Calculated properties

Crystal; Space group; System; Functional; Remark; Result
orthorhombic BaSc2Zn2; Cmmm; -; HSE; without LO-TO splitting; maximum zone-center phonon frequency (no LO-TO splitting) 218 cm-1
monoclinic Zn4Se2STe; Cm; -; r²SCAN; -; electron band mass 0.15 m_0
rhombohedral As2SSe2; R-3m; -0.75% biaxial strain in the (0001) plane; rev-vdW-DF2; -; "elastic strain energy 1.037 meV/atom; average in-plane stress (σxx + σyy)/2 (tensile > 0) -0.959 GPa"
Cd2SiGeN4; I-4; -; PBEsol+D3(BJ); -; atomic volume 12 Å^3/atom
tetragonal TaNbN; P4/nmm; -; TPSS; -; DOS within ~0.2 eV of EF 0.597 states/eV per atom
trigonal Mg2SrO3; P-3m1; -; GGA-PBEsol; -; electron band mass 0.70 m_0
tetragonal KTlH2Cl4; I422; -; GGA-PBEsol; without LO-TO splitting; maximum zone-center phonon frequency (no LO-TO splitting) 978 cm-1
Al2BiSe; R-3m; -; GGA-PBEsol; -; B0 63 GPa